- polar orthorhombic (Pca21) ZrO2 with Sc on 6.25% of the cation sites and Ta on 6.25% of the cation sites, stress-free, one quasi-random Zr28Sc2Ta2O64 cell: r2SCAN+rVV10 tr(ε^S)/3 (static, relative) 25.2, κ along the long axis a (static, fixed strain) 21.6, clamped static relative permittivity along b 27.1, static dielectric constant along the polar c axis at fixed strain 26.8